Calculated properties

- Sc(Me-amd)3 adsorbed on Sc/Si-terminated ScSi(010) (axes c < a < b), Me-amd: N,N'-dimethylacetamidinate: detailed balance with unit sticking on optB88-vdW//rev-vdW-DF2 (remark: the same calculation in rev-vdW-DF2 missed its lab check on binding energies) log10 of the thermal desorption rate constant k_des in s⁻¹ at 200 °C -21.9, log10 of the thermal desorption rate constant k_des in s⁻¹ at 300 °C -14.1, log10 of the thermal desorption rate constant k_des in s⁻¹ at 400 °C -8.6
- CH3C(CH2)NCH2 on a NiSi(010) surface terminated by both Ni and Si atoms (indexed with b < a < c): detailed balance with unit sticking on optB88-vdW//rev-vdW-DF2 (remark: the same calculation in rev-vdW-DF2 missed its lab check on binding energies) log10 of the thermal desorption rate constant k_des in s⁻¹ at 200 °C -16.5, log10 of the thermal desorption rate constant k_des in s⁻¹ at 300 °C -10.3, log10 of the thermal desorption rate constant k_des in s⁻¹ at 400 °C -5.9